Within r2SCAN meta-GGA, HfO₆TeZn (P3̄1c) is found to have an electrons per atom (filled shells, Zn 3d) of 10, a band centre from the valence band top (filled shells, Zn 3d) of -4.11 eV, an electrons per atom (filled shells, Hf 5d) of 1.6, a band centre from the valence band top (filled shells, Hf 5d) of -3.20 eV, an electrons per atom (filled shells, Te 5s) of 0.7 and a band centre from the valence band top (filled shells, Te 5s) of -9.18 eV.

Within r²SCAN+U, F₆LiMnV (P4₂nm) is found to have a shear modulus of 28.4 GPa, a Young's modulus of 75.8 GPa, a Poisson ratio of 0.33, a density of 3.59 g/cm³, a hydrostatic bulk modulus of 75.4 GPa and a universal anisotropy index of 1.3. Experiment gives F6LiMnV (trigonal, LiMnGaF6 type, P321) a density of 3.705 g/cm³ (X-ray density).

B₆MnO₁₈Sr₆Y (P1̄) was studied in r²SCAN+U shifted to the HSE06 gap, where its refractive index at long wavelengths equals 1.74, its electronic permittivity equals 3.02, its refractive index at 589 nm equals 1.76, its birefringence at long wavelengths equals 0.062, its birefringence at 589 nm equals 0.076 and its Abbe number equals 41.

The 119Sn Mössbauer spectrum of Tb3Cu4Sn4 (Immm) was studied in r2SCAN meta-GGA, where its mean isomer shift against CaSnO3 or SnO2 equals 1.68 mm/s.

Within r2SCAN meta-GGA, AgCo₃Pd₂Se₈ (R3m) is found to have a mean interband ε2 from 800 to 2500 nm of 22.

Within r²SCAN+rVV10, C₁₄H₁₆N₂S (P1̄) is found to have a calculated band gap of 3.22 eV.

Within r²SCAN+U, FeMg₁₄O₁₆Sr (Pmmm) is found to have a net magnetic moment of 0.00 μB per atom.

Within r2SCAN meta-GGA, O₁₂Rb₂W₃Zr (C2) is found to have an energy above hull of 0.0 meV/atom, a cohesive energy of 6.23 eV/atom, a density of 5.81 g/cm³ and a formation energy with spin-orbit coupling of -2.598 eV/atom.

Within r2SCAN meta-GGA, Ga₆Rh₇Zr₄ (Im3̄m) (remark: metallic, and in good metals electrons carry most of the heat) is found to have a bulk over shear modulus of 2.37, a longitudinal sound speed of 5.44 km/s, a transverse sound speed of 2.83 km/s, a mean sound speed of 3.17 km/s, a Debye temperature of 374 K and a minimum lattice thermal conductivity of 0.97 W/(m K).

Ba₂LuCmO₆ (Fm3̄m) was studied in r2SCAN meta-GGA, where its electrons per atom (filled shells, Ba 5p) equals 5.9, its band centre from the Fermi level (filled shells, Ba 5p) equals -12.07 eV, its electrons per atom (filled shells, Lu 5d) equals 1.3, its band centre from the Fermi level (filled shells, Lu 5d) equals -3.38 eV, its electrons per atom (filled shells, Lu 4f) equals 13.9 and its band centre from the Fermi level (filled shells, Lu 4f) equals -2.55 eV.

Within r²SCAN+U, OTi (Cm) is found to have a nearest neighbours (Ti–O) of 1.98 Å.

Fe₃Mg₃O₁₆P₄ (P1) was studied in r²SCAN+U, where its mean electron effective mass equals 27.00 electron masses.